GaAs, doped with 10^15.5 cm⁻³ C, grown at 550 °C with anion share 0.6 by VASP (PBEsol) (remark: in holes, at the solubility limit) -> common logarithm of the doping limit per cubic centimetre 16.40